Simulation summary

Nb3WFe2 [P4/mmm], spins alternating (110) planes by DFT (r2SCAN) => magnetic moment per atom 0.00 μB per atom
Na2MgHgF6 [R3], R3 order with 77% unlike pairs by vdW-DF (remark: doubtful: it includes the strain energy of another functional's geometry) => ΔHf -3.03 eV atom⁻¹
CoSnO3 [R-3], -2% uniaxial strain along [0001] by rigid-ion Morse (force field) => strain energy per atom 2.769 meV/atom, applied uniaxial stress (σ > 0 for tension) -3.812 GPa
NbAuAl [P6_3/mmc] by PET-MAD-S 1.6 (machine-learned potential) => average volume per atom 16.7 Å³ per atom